CuAu-type GaInP2; GGA-PBEsol (remark: doubtful); mean electronic relative permittivity 11.34; long-wavelength refractive index (mean over directions) 3.367
CdNiCl4 (C2/m), sheet, 2 layers; HSEsol; ionization energy 8.59 eV
3C-SiC (F-43m), (110) surface, 6.2 Å film, hydrogen-capped; WC; ionization energy 5.13 eV
Ga2Al2SbAs3 (R3m); PET-MAD-S 1.6 (machine-learned potential) (remark: doubtful: the cell is unstable against strain in DFT); shear modulus (Hill average) 36.84 GPa; Young's modulus (Hill average) 92.30 GPa; elastic constant C11 116.9 GPa; elastic constant C12 38.32 GPa; elastic constant C13 30.25 GPa; elastic constant C33 128.9 GPa
aluminum gallium oxide AlGa3O6 (Cm, #8); GGA-PBE (remark: doubtful: it includes the strain energy of another functional's geometry); formation energy -2.04 eV/atom
TlNaGeF6 (F-43m, #216); GGA-PBEsol (remark: doubtful); hole mass (harmonic mean over directions) 1.584 m_e
tantalum tungsten telluride TaWTe4 (P-6m2, #187), I at the Te position (next to 3 W), dopant: I, 25%; rev-vdW-DF2; density of states within about 0.4 eV of the Fermi level 0.847 states/eV per atom
cadmium zinc oxide CdZnO2 (P3m1, #156), (11-20) face, slab thickness = 5.1 Å; GGA-PBEsol; mean distance to the nearest neighbour 1.958 Å; distance between the film's outermost nuclei 3.632 Å; shortest distance between two atoms 1.861 Å
strontium hafnium titanium oxide Sr2HfTiO6 (P4/mmm, #123); r²SCAN+rVV10 (remark: doubtful: it includes the strain energy of another functional's geometry); formation energy -3.66 eV/atom
Zn3SnMg2S3Se3 (P31m, #157), Sb at the Se position, site fraction 1/9; GGA-PBE; lattice constant a 7.045 Å; lattice constant c 7.016 Å; mean distance from the doped site to its 4 nearest neighbours 2.696 Å; change in volume per atom 0.219 %
copper silver bromide CuAgBr2 (R3m, #160), (11-20) face, slab thickness = 4.1 Å; PBE+D3(BJ) (remark: doubtful: it includes the strain energy of another functional's geometry); surface energy 0.22 J/m2
ZrNCl (R-3m, #166), two-dimensional structure, layer count 3; LDA; hole mass (harmonic mean over directions) 1.280 m_e